Calculated properties

Cr$_{2}$SnTeO$_{8}$ [Cmmm] (T = 300 K) was studied in r2SCAN+U, where its 100 × F$_{cubic}$/F$_{harmonic}$ at classical thermal displacements equals 13, its percentage contribution of four-phonon processes to the scattering of heat-carrying phonons equals 4 and its percentage contribution of tunneling to thermal conductivity equals 1.